Calculated properties

## monoclinic InPt2K2 (space group No. 15)
r²SCAN results
density: 7.19 g/cm³
energy above competing phases: 20 meV/atom
cohesive energy: 3.44 eV/atom
states at Fermi level: 0.33 per eV per atom

## orthorhombic Ga2Fe2Sr4O11 (space group No. 69)
r2SCAN+U results
calculated band gap: 0.00 eV

## tetragonal Pb3Lu (space group No. 139)
r²SCAN results
energy of formation: -0.23 eV per atom

## monoclinic RhGeS (space group No. 14)
r²SCAN results
density: 6.98 g/cm³
energy above competing phases: 36 meV/atom
cohesive energy: 4.66 eV/atom
states at Fermi level: 0.05 per eV per atom